r2SCAN+U+rVV10 predicts that KCaMnBr5 in C2/c has a ΔE_f of -1.8 eV/atom.